Calculated properties

Crystal & Symmetry & Case & Theory & Remark & Result \\
\hline
hexagonal-diamond Ge & No. 194 & under uniaxial strain of +1% in the [112̄0] direction & DFT-LDA & - & energy difference ΔE with respect to the unstrained lattice 0.924 meV/atom; uniaxial stress σ (positive in tension) 1.365 GPa \\
InGaAl₂O₆ & No. 8 & under biaxial strain of +4.5% in the (100) plane & GGA-PBEsol & - & energy difference ΔE with respect to the unstrained lattice 33.27 meV/atom; average in-plane stress (σ_xx + σ_yy)/2 (tensile > 0) 10.57 GPa \\
MnFeNi6 & P4/mmm & +0.75% biaxial strain in the (001) plane & SevenNet-0 (machine-learned potential) & - & energy difference ΔE with respect to the unstrained lattice 0.687 meV/atom; average in-plane stress (σ_xx + σ_yy)/2 (tensile > 0) 1.295 GPa \\
Mo₄SSe₆Te & No. 6 & under uniaxial strain of +1.5% in the [010] direction & SevenNet-l3i5+D3(BJ) (machine-learned potential) & - & energy difference ΔE with respect to the unstrained lattice 1.402 meV/atom; uniaxial stress σ (positive in tension) 1.452 GPa \\
Pb4C3Ge & P-4m2 & -2% biaxial strain in the (001) plane & GGA-PBEsol & doubtful & energy difference ΔE with respect to the unstrained lattice 5.163 meV/atom \\
NiSi & No. 59 & under uniaxial strain of +1% in the [010] direction & PET-OMat-S (machine-learned potential) & - & energy difference ΔE with respect to the unstrained lattice 0.272 meV/atom; uniaxial stress σ (positive in tension) 0.914 GPa \\
orthorhombic Cu₃AsS₄ & - & biaxially strained by +1.6% in the (001) plane, cell otherwise fixed & PET-MAD-S 1.6 (machine-learned potential) & - & energy difference ΔE with respect to the unstrained lattice 5.309 meV/atom; average in-plane stress (σ_xx + σ_yy)/2 (tensile > 0) 2.798 GPa \\
GeSi7 & R3m & -4.5% biaxial strain in the (0001) plane & Tersoff (force field) & - & energy difference ΔE with respect to the unstrained lattice 57.05 meV/atom; average in-plane stress (σ_xx + σ_yy)/2 (tensile > 0) -10.37 GPa \\
Mg3CdS4 & P-43m & -4.5% biaxial strain in the (111) plane, other dimensions held & SevenNet-l3i5 (machine-learned potential) & - & energy difference ΔE with respect to the unstrained lattice 41.05 meV/atom; average in-plane stress (σ_xx + σ_yy)/2 (tensile > 0) -6.725 GPa \\
ScAlO₃ & No. 8 & under biaxial strain of -1.5% in the (100) plane & GGA-PBEsol & - & energy difference ΔE with respect to the unstrained lattice 3.320 meV/atom; average in-plane stress (σ_xx + σ_yy)/2 (tensile > 0) -2.886 GPa \\
Se₃Cl₂ & No. 14 & under uniaxial strain of +1.2% in the [100] direction & r²SCAN+D3(BJ) & - & energy difference ΔE with respect to the unstrained lattice 0.167 meV/atom; uniaxial stress σ (positive in tension) 0.261 GPa \\
NiGe₂ & No. 64 & under biaxial strain of -2% in the (001) plane & r²SCAN & doubtful & energy difference ΔE with respect to the unstrained lattice 9.405 meV/atom \\